First-principles data

hexagonal Cu4MgGa (P-6m2) (under 10 GPa pressure) was studied in DFT-PBE, where its mean density of states in a window of roughly ±0.2 eV centred on EF equals 0.220 states/eV per atom.

tetragonal In4Te2SeS (I-4m2) (biaxially strained by +1.5% in the (001) plane) was studied in DFT-PBEsol, where its mean density of states in a window of roughly ±0.2 eV centred on EF equals 0.414 states/eV per atom and its direction-averaged in-plane stress σip (positive for tension) equals 1.371 GPa.

TiTa2NbC4 (Cmmm) was studied in DFT-PBEsol, where its mean density of states in a window of roughly ±0.2 eV centred on EF equals 0.334 states/eV per atom.

4H hexagonal Ag ([1-100]–[0001] shear strain: +6.75%) was studied in PW91, where its mean density of states in a window of roughly ±0.2 eV centred on EF equals 0.274 states/eV per atom.

Within DFT-r2SCAN, orthorhombic Ni2CoIn3 (Cmmm) (remark: doubtful: the average over energy may be far from the value at the Fermi level itself, and can even change the other way) is found to have a mean density of states in a window of roughly ±0.2 eV centred on EF of 0.564 states/eV per atom.

cubic RhCuAl2 (Fm-3m) ([001]–[110] shear strain: +1.12%) was studied in DFT-PBE, where its mean density of states in a window of roughly ±0.2 eV centred on EF equals 0.361 states/eV per atom, its average Fermi velocity equals 8.358 10⁵ m/s and its strain-induced change in total energy equals 0.437 meV per atom.

Within DFT-r2SCAN, monoclinic TiTaSiGe (Cm) is found to have a mean density of states in a window of roughly ±0.2 eV centred on EF of 0.450 states/eV per atom and an average Fermi velocity of 4.767 10⁵ m/s.

Within DFT-r2SCAN, alabandite (MnS) (remark: not the ground state) is found to have a mean density of states in a window of roughly ±0.2 eV centred on EF of 0.125 states/eV per atom, a spin polarization around the Fermi energy of 27.83 % and a maximum spin magnetic moment on a single atom of 4.401 Bohr magnetons. Experimentally, MnS (Fm-3m) has an ordered moment of 5 μB (α, for Mn, low temperature, neutron diffraction).

orthorhombic WMoSiN (Pmm2) (+1% strain applied along the [010] axis) was studied in DFT-PBEsol, where its mean density of states in a window of roughly ±0.2 eV centred on EF equals 0.408 states/eV per atom, its average Fermi velocity equals 3.794 10⁵ m/s, its strain-induced change in total energy equals 0.734 meV per atom and its uniaxial tensile stress (negative in compression) equals 2.615 GPa.

Within DFT-r2SCAN, rock salt HfC (Fm-3m) is found to have a mean density of states in a window of roughly ±0.2 eV centred on EF of 0.119 states/eV per atom.

Within DFT-PBE, tetragonal Ti2PdZn (P4/mmm) is found to have a mean density of states in a window of roughly ±0.2 eV centred on EF of 1.113 states/eV per atom and an average Fermi velocity of 2.521 10⁵ m/s.

Within WC, CsCl-type RhAl (under 3 GPa pressure) is found to have a mean density of states in a window of roughly ±0.2 eV centred on EF of 0.262 states/eV per atom and an average Fermi velocity of 5.791 10⁵ m/s.

layered perovskite Sr2MoO4 (under 4 GPa pressure) was studied in DFT (LDA), where its mean density of states in a window of roughly ±0.2 eV centred on EF equals 0.338 states/eV per atom.

tetragonal TiIrCo2 (P4/mmm) (biaxially strained by -0.5% in the (110) plane) was studied in DFT-r2SCAN, where its mean density of states in a window of roughly ±0.2 eV centred on EF equals 0.938 states/eV per atom, its average Fermi velocity equals 3.265 10⁵ m/s, its strain-induced change in total energy equals 1.193 meV per atom and its direction-averaged in-plane stress σip (positive for tension) equals -2.715 GPa.

Within LDA+SOC, cubic YPdZnAl (F-43m) (cell parameters taken from ScPdZnAl) is found to have a mean density of states in a window of roughly ±0.2 eV centred on EF of 0.381 states/eV per atom and an average Fermi velocity of 5.814 10⁵ m/s.

tetragonal RuNiCuAl (P4mm) (-1% strain applied along the [001] axis) was studied in DFT-PBEsol, where its mean density of states in a window of roughly ±0.2 eV centred on EF equals 0.987 states/eV per atom, its average Fermi velocity equals 2.592 10⁵ m/s and its strain-induced change in total energy equals 0.491 meV per atom.